Simulation summary

[HSE06] Al-doped HfO2/SiO2 dielectric stack on the (001) surface of silicon, Hf atom (bonded to 5 O at 1.93 to 2.21 Å; 0.5 Å into the amorphous SiO2 from the SiO2/HfO2 interface nearest the channel's upper face) in a stack (remark: one small model of the interface): q_Hf (IAO, ground state) = 1.65 e
[LAK] cubic PbLa3C [Pm-3m], r2SCAN-relaxed structure: areal ballistic conductance for transport normal to the (001) plane = 0.297 ×10¹⁵ S/m², areal ballistic conductance for transport normal to the (110) plane = 0.302 ×10¹⁵ S/m², areal ballistic conductance for transport normal to the (111) plane = 0.306 ×10¹⁵ S/m²